DFT results

## Mg2Cd3ZnTe6 (space group C222), +1% uniaxial strain along [100], other dimensions held
r2SCAN meta-GGA results
electron effective mass m*: 0.13 m0

## hexagonal ZrSiC2 (space group P63mc, hexagonal)
revPBE results
electron effective mass m*: 0.66 m0